{"compound": "GaN(0001) with a full mixed monolayer on the first-layer Ga atoms (75% NH₂, 25% NH₃)", "system": "band of the symmetric N-H stretch of weakly hydrogen-bonded NH2 bonded to Ga (6 modes per cell), 1.0 nm² cell", "method": "r2SCAN+rVV10", "remark": "not checked against measurements; the slab has an unscreened polarization field", "surface-normal component of the infrared intensity per cell [km/mol]": 0.5}
{"compound": "otherwise H-covered Si(110)", "system": "band of the umbrella of SiH3 bonded to Ge (one mode per cell) at the reacting site before the step SiH3* → SiH* + H2(g) (at two bonded surface atoms (Ge-SiH3 and Ge-H)), 1.3 nm² cell", "method": "PBEsol", "remark": "not checked against measurements", "surface-normal component of the infrared intensity per cell [km/mol]": 92}
{"compound": "SiO₂ (amorphous, F coverage 4.1 nm⁻²)", "system": "band of the Si-F stretch of F bonded to Si (mixed with the motion of the slab's own bonds; 4 modes per cell), 1.5 nm² cell", "method": "PBEsol", "remark": "not checked against measurements; one small patch, and a learned potential made the glass", "surface-normal component of the infrared intensity per cell [km/mol]": 170}
{"compound": "β-Si₃N₄(0001) functionalized with NH₂ at 6.0/nm² and NH at 6.0/nm²", "system": "band of the bend of NH bonded to two Si (the lower in wavenumber of 2 such; 2 modes per cell) at the reacting site before the step N-H* + MoF6 → N-MoF5* + HF, 1.5 nm² cell", "method": "PBEsol", "remark": "not checked against measurements; rough, from few k-points", "per-cell infrared absorption intensity summed over x and y in the surface plane [km/mol]": 57}
{"compound": "Ge(001)-(2×1) surface terminated with hydrogen except at the reaction site", "system": "band of the symmetric Ge-H stretch of GeH3 bonded to Ge (one mode per cell) at the reacting site before the step GeH3* → GeH* + H2(g) (at the two atoms of one dimer (Ge-GeH3 and Ge-H)), 2.6 nm² cell", "method": "r2SCAN+rVV10", "remark": "not checked against measurements; this method's intensities are noisy on Si and Ge, and weak ones by twofold or more", "surface-normal component of the infrared intensity per cell [km/mol]": 42}
{"compound": "clean Ru(0001) surface", "system": "band of the bend of CH bonded to two C and Ru (mixed with the bend of NH bonded to C and Ru; C-C stretch of CH bonded to two C and Ru; the 7th highest in wavenumber of 7 such; 5 modes per cell) at the reacting site after the step aniline → NHPh* + H* (aniline dissociates at a bond to H), 1.0 nm² cell", "method": "r2SCAN+rVV10", "remark": "not checked against measurements; the product may have lower forms", "surface-normal component of the infrared intensity per cell [km/mol]": 43}
{"compound": "hydroxylated m-HfO₂(-111) with 2.3 terminal and 2.3 bridging OH groups per nm²", "system": "band of the C-C stretch of CH bonded to two C (mixed with the bend of CH bonded to two C; skeletal bend at CH bonded to two C; the 3rd highest in wavenumber of 3 such; one mode per cell) at the reacting site after the step OH* + aniline → NHPh* + H2O, 1.3 nm² cell", "method": "PBEsol", "remark": "not checked against measurements; the product may have lower forms", "surface-normal component of the infrared intensity per cell [km/mol]": 0.9}
{"compound": "hydroxylated monoclinic ZrO2(-111), with 4.5 bridging OH per nm²", "system": "band of the bend of OH bonded to two Zr (the lower in wavenumber of 2 such; 2 modes per cell) at the reacting site before the step O-H* + HfCl4 → O-HfCl3* + HCl, 1.3 nm² cell", "method": "r2SCAN+rVV10", "remark": "not checked against measurements", "surface-normal component of the infrared intensity per cell [km/mol]": 79}
{"compound": "H-terminated Si₀.₅Ge₀.₅(100)-(2×1) (one H per dimer atom)", "system": "band of the Ge-H stretch of GeH bonded to three Si (one mode per cell) at the reacting site before the step Si-H* + MoO2Cl2 → Si-MoO2Cl* + HCl, 1.2 nm² cell", "method": "r2SCAN+rVV10", "remark": "not checked against measurements; this method's intensities are noisy on Si and Ge, and weak ones by twofold or more; one random arrangement of the alloy", "surface-normal component of the infrared intensity per cell [km/mol]": 36}
{"compound": "hydroxylated α-Al₂O₃(0001) surface with 15.3 bridging OH groups per nm²", "system": "band of the bend of CH bonded to two C and Hf (the 2nd highest in wavenumber of 8 such; one mode per cell) at the reacting site after the step O-H* + Hf(MeCp)2Me(OMe) → O-Hf(MeCp)2(OMe)* + CH4, 1.4 nm² cell", "method": "rev-vdW-DF2", "remark": "not checked against measurements; the product may have lower forms", "surface-normal component of the infrared intensity per cell [km/mol]": 0.2}
{"compound": "OH-terminated wurtzite ZnO(0001) (5.6 bridging OH nm⁻²)", "system": "band of the bend of OH bonded to three Zn (the lower in wavenumber of 2 such; one mode per cell), 1.1 nm² cell", "method": "rev-vdW-DF2", "remark": "not checked against measurements; the slab has an unscreened polarization field", "surface-normal component of the infrared intensity per cell [km/mol]": 0.0}
{"compound": "AlN(0001) with a full mixed monolayer on the first-layer Al atoms (75% OH, 25% H₂O)", "system": "band of the bend of OH bonded to Al (mixed with the Al-O stretch of OH bonded to Al; torsion of OH2 bonded to Al; the lower in wavenumber of 2 such; 7 modes per cell), 1.0 nm² cell", "method": "r2SCAN+rVV10", "remark": "not checked against measurements; the slab has an unscreened polarization field; noisy force constants", "surface-normal component of the infrared intensity per cell [km/mol]": 360}